At the r²SCAN with semicore states level, an O atom (bonded to 1 Ga and 3 Zn at 1.83 to 2.00 Å) in amorphous In-Ga-Zn oxide (In:Ga:Zn = 1:1:2) (defect-free, quenched sample 3) (remark: such values missed their lab check; a learned potential made the glass) shows a ¹⁷O quadrupolar coupling constant C_Q of 3.28 MHz.

According to HSE06 on r²SCAN geometries, an O atom (bonded to 2 Ga and 1 Zn; 2.77 Å from the defect) at an O vacancy holding one H (charge -1; as H on metal; the missing O was bonded to 2 Ga and 1 Zn; nearest metals Zn at 1.7 Å, Ga at 1.8 Å, Ga at 2.6 Å, Zn at 2.9 Å and In at 3.2 Å) in a-InGaZnO (In:Ga:Zn = 2:1:2) (remark: such values missed their lab check; a learned potential made the glass; it may ionize in a larger cell; metals trap two of the electrons, and in HSE06 such forms are almost never as stable as charge +1; includes a lasting rearrangement of the glass) has a ¹⁷O quadrupolar coupling constant C_Q of 4.92 MHz.

At the LAK on r²SCAN geometries level, an O atom (bonded to 3 In; 3.36 Å from the defect) at an O vacancy (charge +2; the missing O was bonded to 2 In and 1 Zn; nearest metals In at 2.1 Å, Zn at 2.2 Å, In at 2.6 Å, In at 3.3 Å and In at 3.4 Å) in a-InGaZnO (In:Ga:Zn = 10:1:1) (remark: such values missed their lab check; a learned potential made the glass) shows a ¹⁷O quadrupolar coupling constant C_Q of -3.37 MHz.

At the LAK on r²SCAN geometries level, an O atom (bonded to 1 In, 1 Ga and 1 Zn at 1.80 to 2.02 Å) in amorphous InGaZnO4 (defect-free quenched configuration #3) (remark: such values missed their lab check; a learned potential made the glass) shows a ¹⁷O quadrupolar coupling constant C_Q of 4.79 MHz.

According to DFT-r2SCAN, an O atom (neighbours In at 2.14 Å (which has 6 O), In at 2.15 Å (4 O), In at 2.22 Å (6 O); 2.65 Å from the defect) at interstitial H (charge -1; as H on metal; nearest metals Zn at 1.7 Å, In at 1.8 Å, Zn at 3.0 Å, In at 3.2 Å and In at 3.3 Å) in amorphous indium-zinc oxide (2:1 In:Zn) (remark: such values missed their lab check; a learned potential made the glass; usually not the lowest form at this charge) has a ¹⁷O quadrupolar coupling constant C_Q of 4.10 MHz and an EFG asymmetry parameter η of 0.07.

According to DFT-r2SCAN, an O atom (bonded to 2 Ga and 1 Zn; to 2 Ga and 2 Zn without the defect; 2.78 Å from the defect) at an O vacancy holding two H (charge +2; as one H on metal and a hydroxyl; the missing O was bonded to 1 Ga and 3 Zn; nearest metals Ga at 1.7 Å, Zn at 2.1 Å, Zn at 2.2 Å, Zn at 2.7 Å and Ga at 3.0 Å) in a-InGaZnO (In:Ga:Zn = 1:3:2) (remark: such values missed their lab check; a learned potential made the glass; includes a lasting rearrangement of the glass) has a ¹⁷O quadrupolar coupling constant C_Q of 5.13 MHz and an EFG asymmetry parameter η of 0.28.

According to LAK on r²SCAN geometries, an O atom (bonded to 2 Ga and 1 Zn; to 3 Ga and 1 Zn without the defect; 2.66 Å from the defect) at an O vacancy holding two H (charge 0; as two H on metals; the missing O was bonded to 1 In, 2 Ga and 1 Zn; nearest metals Ga at 1.8 Å, Ga at 2.1 Å, In at 2.1 Å, Zn at 2.6 Å and Zn at 3.6 Å) in amorphous In-Ga-Zn oxide (In:Ga:Zn = 1:2:1) (remark: such values missed their lab check; a learned potential made the glass) has a ¹⁷O quadrupolar coupling constant C_Q of -4.49 MHz.

According to HSE06 on r²SCAN geometries, an O atom (bonded to 1 In and 3 Zn; 3.06 Å from the defect) at an O vacancy holding one H (charge -1; as H on metal; the missing O was bonded to 1 In and 3 Zn; nearest metals In at 1.4 Å, Zn at 1.8 Å, Zn at 2.1 Å, Zn at 2.7 Å and Zn at 3.3 Å) in amorphous indium-zinc oxide (1:3 In:Zn) (remark: such values missed their lab check; a learned potential made the glass; it may ionize in a larger cell; metals trap two of the electrons, and in HSE06 such forms are almost never as stable as charge +1) has a ¹⁷O quadrupolar coupling constant C_Q of -1.37 MHz.